DFT-r2SCAN predicts that Zn6Au4Y (space group P-6m2) has a V/N of 17.5 Å^3/atom. DFT-r2SCAN predicts that La5Mn2B6 (space group R-3m) has a V/N of 17.8 Å^3/atom. DFT-r2SCAN predicts that CuPbF6 (space group P-1) has a V/N of 13.8 Å^3/atom. DFT-r2SCAN gives Li2Sb(CO3)(PO4) (space group P21/m) a V/N of 12.9 Å^3/atom.